First-principles data

compound, symmetry, system, functional, remark, result
monoclinic HfO2, P21/c, "La on Hf's site next to interstitial H, charge -1, spin 1/2, about C1 symmetry, nucleus: Hf with 7 O at 2.05 to 2.26 Å, 3.46 Å from the atom with the most spin", PBEsol on HSE06 geometries, this charge is never the stable one, net spin on the atom (in its Voronoi cell) 0.023 electrons
amorphous TiO2, -, "reaction Ti-O + H2 → Ti-H + H-O of one molecule with one Ti-O bond, at one 1.82 Å bond picked for a low product, with the attacked Ti bonded to 5 O, and the leaving O to 2 Ti at an angle of 146° to the bond", PBE0-D3(BJ) on r2SCAN+rVV10 geometries, "barely checked against measurements; a learned potential made the glass; other bonds change too; probably about 0.2 eV too low, to judge by coupled cluster on molecules; the search is unsure in glasses with a metal; reducing the cations instead may be far more favourable; the attacked bond doesn't fully break", transition-state energy (relative to the free gas and the empty glass) 1.29 eV; activation barrier (from the molecule's lowest state beside the bond) 0.67 eV
"hydroxylated (0001) surface of wurtzite-type ZnO, bearing 5.6 bridging OH groups per square nanometre", -, "reaction O-ZnEt* + N2O → O-Zn(OEt)* + N2 (oxidant's insertion; following O-H* + ZnEt2 → O-ZnEt* + C2H6; the grafted Zn is bonded to one O and one OH of the surface), 1.08 nm² cell", r2SCAN+rVV10, a structure isn't fully relaxed; the polar slab has an unscreened field, Zn-O distance at the transition state (a bond that the reaction forms) 1.89 Å; C-O distance at the transition state (a bond that the reaction forms) 2.35 Å; Zn-C distance at the transition state (a bond that the reaction breaks) 2.09 Å; O-N distance at the transition state (a bond that the reaction breaks) 1.58 Å; lower bound on the transition state's imaginary frequency 561 cm-1
formation of [Mn(CH₂N₅)(H₂O)₅]⁺ from [Mn(H₂O)₆]²⁺ and CH₂N₅⁻ with release of H₂O in aqueous solution, -, "ligand, in any protonation state: 5-aminotetrazolate", r2SCAN-D4/SMD//B3LYP-D4 with 12 explicit outer waters, the same calculation in ωB97M-V/SMD missed its lab check; the method's mean absolute error on like measurements is 1.9 log units, log10 of the binding constant at 25 °C 3.2
parallel bilayer of trigonal prismatic WS₂ with metal over metal and anion over anion, -, "at -1% biaxial strain, sites lettered from the bottom, anions in capitals", HSE06-D3(BJ) on r2SCAN+rVV10 geometries, "not checked against measurements; sensitive to the layer spacing, which this method didn't relax", energy relative to AbA BcB stacking 119.35 meV per unit cell
Cl_Ni substitutional defect at the (110) twin boundary of MnP-type NiSi, -, 1.47 solute atoms per nm², r²SCAN, not checked against measurements, segregation energy from the same sort of site in bulk NiSi (negative if bound) (most stable site) -1.18 eV
amorphous In-Zn mixed oxide with a molar In-to-Zn ratio of 5:1, -, metal atom (of those within 4 Å) whose 1s level changes most at an O vacancy (charge +2), HSE06 ΔSCF on r2SCAN geometries, "not checked against measurements; a learned potential made the glass; without the cell's charged background, about 0.2 eV higher per unit of positive charge; some sites aren't minima in HSE06; some sites include a lasting rearrangement of the glass", "core-level In 3d binding-energy shift (relative to its element's mean in the defect-free film, mean over 7 sites where that is In) 0.44 eV; core-level In 3d binding-energy shift (relative to its element's mean in the defect-free film, lowest of 7 sites where that is In) -0.06 eV; core-level In 3d binding-energy shift (relative to its element's mean in the defect-free film, highest of 7 sites where that is In) 0.65 eV"
rutile TiO2 with 2 La for Ti and 2 F for O in 8 formula units, -, "lowest arrangement found, stress-free, space group P1, the ideal rutile cell's axes a ≤ b", PBEsol on r2SCAN+rVV10 geometries, not checked against measurements; the rutile cell is partly reconstructed, mean Born effective charge of O along a -2.44 e; mean Born effective charge of O along b -2.59 e; mean Born effective charge of O along c -2.96 e; mean Born effective charge of F along a -1.44 e; mean Born effective charge of F along b -1.37 e; mean Born effective charge of F along c -1.82 e
low-density amorphous InGaZnO₄ (5.53 g/cm³), -, "In atom (bonded to 4 O; 3.80 Å from the defect) at interstitial H (charge +1; as a hydroxyl; nearest metals Ga at 2.4 Å, Ga at 2.5 Å, In at 2.7 Å, Ga at 2.8 Å and In at 3.5 Å)", r²SCAN, "not checked against measurements; a learned potential made the glass; without the cell's charged background, about 0.2 eV higher per unit of positive charge; with the core hole its sign may differ", initial-state In 1s binding-energy shift (relative to its element's mean in the defect-free film) 0.11 eV; initial-state In 1s binding-energy shift (relative to the same atom without the defect) 0.13 eV
the product complex of the gas-phase reaction Hf(CH3O)(MeCp)2(CH3) + Si(NH2)4 → Hf(CH3O)(MeCp)2(NH2) + Si(CH3)(NH2)3, -, singlet; second reactant: a molecular model of an amino group; surface modeled: silicon nitride, PBE0-D3(BJ)//ωB97X-D3(BJ), not checked against measurements, enthalpy at 298 K relative to the separated reactants -48.2 kJ/mol
theta-Al₂O₃, -, "complex of interstitial H and a Si atom occupying an Al lattice site (Hᵢ–Si(Al)), in its lowest form at each charge", HSE, not checked against measurements, relaxation volume (charge 0) 1.3 Å³; slope of the formation energy with tensile biaxial strain in the (001) plane (charge 0) 14 meV/%; slope of the formation energy with tensile strain under uniaxial stress along [100] (charge 0) -46 meV/%
gas-phase ion-pair formation e⁻ + InBr3(NCMe) → InBr3⁻ + MeCN⁺ + e⁻, -, NCMe: acetonitrile, r2SCAN-D4//ωB97X-D3(BJ), not checked against measurements, thermochemical threshold energy at 0 K 10.00 eV
adsorbed AlH₃ on the Al-terminated γ-TiAl(110) surface, -, -, detailed balance with unit sticking on rev-vdW-DF2, this method missed its lab check on binding energies, log10 of the desorption rate constant in s⁻¹ (200 °C) -4.6; log10 of the desorption rate constant in s⁻¹ (300 °C) -0.9; log10 of the desorption rate constant in s⁻¹ (400 °C) 1.6
non-crystalline In–Ga–Zn oxide with [In]:[Ga]:[Zn] = 1:1:4, -, "H atom (neighbours Zn at 1.68 Å (which has 3 O), Zn at 1.70 Å (3 O); nearest O at 2.22 and 2.37 Å; H at 2.27 Å) at an O vacancy holding two H (charge +1; as two H on metals; the missing O was bonded to 1 In and 3 Zn; nearest metals Zn at 1.8 Å, Zn at 1.9 Å, Zn at 2.1 Å, In at 2.6 Å and Ga at 3.2 Å)", HSE06 on r2SCAN geometries, a learned potential made the glass; this form is never the stable one in HSE06, isotropic ¹H hyperfine coupling 645 MHz; principal ¹H hyperfine value (smallest in size) 643 MHz; principal ¹H hyperfine value (middle in size) 646 MHz; principal ¹H hyperfine value (largest in size) 647 MHz
ligand exchange [NbO(OH)₃(H₂O)₂] + C₃H₄O₄ → [NbO(C₃H₂O₄)(OH)(H₂O)₂] + 2 H₂O in water, -, "ligand, in any protonation state: malonate", ωB97M-V/SMD//B3LYP-D4 with 12 explicit outer waters plus a DLPNO-CCSD(T) correction found without them, "not checked against measurements, and ωB97M-V/SMD's mean absolute error on binding constants is 1.8 log units", log10 of the equilibrium constant at 25 °C 5.8
gaseous MoOF3, -, name: trifluorooxomolybdenum, ωB97X-D3(BJ), -, zero-point energy 0.251 eV; lowest harmonic wavenumber 54 cm-1; highest harmonic wavenumber 1118 cm-1
lanthanum and fluorine co-doped monoclinic ZrO₂ (P21/c) with cation-site and anion-site dopant fractions of 12.5% and 6.25% respectively, -, "stress-free, one quasi-random Zr28La4O60F4 cell", r2SCAN+rVV10, not checked against measurements, energy relative to the polar Pca21 phase -11.9 meV per formula unit
bare Cu(111), -, "reaction RuO4 → RuO4* (between the inhibitors) at a full inhibitor layer of butanoic acid (bound by nPrCOOH → C4H7O2* + ½ H2; 6.1 per nm²), less one molecule per cell,, 1.48 nm² cell", r2SCAN+rVV10, "not checked against measurements; the adsorbed precursor is ionized, so this holds only at about one per cell; the inhibitors move aside, over an unknown barrier; the top may be a constrained point on the way into the layer", activation barrier (from the adsorbed state) 0.17 eV
the reaction CHCHNH2* → CHCHNH* + H* on Si-terminated NiSi2(111), -, -, r2SCAN+rVV10//rev-vdW-DF2, not checked against measurements, reaction energy (each species adsorbed separately) -0.54 eV
gas-phase dissociative ionization e⁻ + SiMeI3 → SiI3⁺ + CH3 + 2 e⁻, -, -, CCSD(T)//ωB97X-D3(BJ), not checked against measurements, thermochemical threshold energy at 0 K 10.81 eV
AlN(0001) with 75% of the surface Al atoms bearing NH₂ and 25% bearing NH₃, -, "(1,3-cyclohexadiene)(p-cymene)ruthenium adsorbed, 1.00 nm² cell, gas at 10 Pa", transition-state theory on optB88-vdW//r2SCAN+rVV10, not checked against measurements; crowded by its periodic images; the polar slab has an unscreened field, "log10 of the equilibrium fractional coverage by the intact molecule, ignoring reactions (250 °C) -3.8"
SiO2 on Si(001) (model 3), -, Si atom (bonded to 4 Si at 2.35 to 2.39 Å; 2.3 Å from the defect's centre; 3.3 Å into the Si from the interface) at a Si vacancy (charge -1; spin moment 1 μB; 4.8 Å into the Si from the interface) in a stack, HSE06 ΔSCF, atoms' shifts narrowly missed their lab check; one small model of the interface; the mean of any spin-split line; atoms move off their sites; the frozen core made Si's shifts 12% too large in test molecules, core-level Si 2p binding-energy shift (relative to the same atom without the defect) -0.48 eV
"the aqueous cleavage of the Si-Si bond of SiF2-Si on an edge of a ten-atom cage cut from silicon and capped with H, as on a (100) face (a cluster model of silicon) by F⁻", -, "3 further explicit waters, etchant at 1 mol/L, associative path", LC-ωPBE-D3(BJ)/SMD//B3LYP-D4, this method missed its lab check; the change with temperature is unreliable, "log10 of the Eyring rate per bond in s⁻¹ (80 °C, 1 mol/L of etchant) 1.2"
non-crystalline In–Ga–Zn oxide with [In]:[Ga]:[Zn] = 2:1:2, -, "O atom (of a hydroxyl; neighbours Zn at 1.94 Å (which has 4 O), Zn at 2.03 Å (4 O), In at 2.43 Å (6 O); H at 0.973 Å; 0.97 Å from the defect) at interstitial H (charge -1; as a hydroxyl; nearest metals Zn at 2.3 Å, In at 2.5 Å, Zn at 2.5 Å, In at 2.6 Å and Ga at 2.7 Å)", r²SCAN, "such values missed their lab check; a learned potential made the glass; it may ionize in a larger cell; metals trap two of the electrons, and in HSE06 such forms are almost never as stable as charge +1; includes a lasting rearrangement of the glass", quadrupole coupling C_Q of ¹⁷O -5.69 MHz; field-gradient asymmetry η 0.29